As₂STe₂(010) surface [Cm], film thickness 5.9 Å | r2SCAN | electron affinity: 4.45 eV
AlTaO₄(100) surface [C2/m], film thickness 11.6 Å | LDA | electron affinity: 4.10 eV
CaHgF2I2 [R-3m], (11-20) surface, 5.9 Å film | WC | electron affinity: 3.72 eV
Sr2HfTiO6 [I4/m], (100) surface, 11.2 Å film | PBEsol | electron affinity: 3.24 eV
TlAlSSe(112̄0) surface [R3m], film thickness 7.3 Å | r2SCAN | electron affinity: 4.22 eV
MgZnO2 [R-3m], (11-20) surface, 4.5 Å film | r2SCAN | electron affinity: 4.07 eV
TiSiO₄(100) surface [Pmn2₁], film thickness 4.2 Å | PBE | electron affinity: 6.09 eV
B1 PbS(001) surface, film thickness 18.0 Å | WC | electron affinity: 3.49 eV [lab value: PbS (Fm-3m): electron affinity 4.6 eV (300 K)]